Simulation summary

[r2SCAN] Y2BiO2 [I4/mmm], dilute Cu solute (remark: it replaces Bi; with a chemical potential of -0.93 eV for the replaced atom): solution enthalpy referenced to the pure solute element = 1.26 eV
[HSE06] B4 zinc oxide, gallium–tin defect pair (Ga(Zn)–Sn(Zn)): E(3+/+) - E_VBM = 2.02 eV, E_CBM - E(3+/+) = 0.51 eV